Simulation summary

When a Zn atom (bonded to 4 O at 1.94 to 2.06 Å) (the higher in coupling of 2 such) in amorphous InGaZnO4 of low density (5.24 g/cm³) (defect-free, quenched sample 4) is calculated with r2SCAN with semicore states (remark: such values missed their lab check; a learned potential made the glass), the ⁶⁷Zn quadrupolar coupling constant C_Q is 24.0 MHz.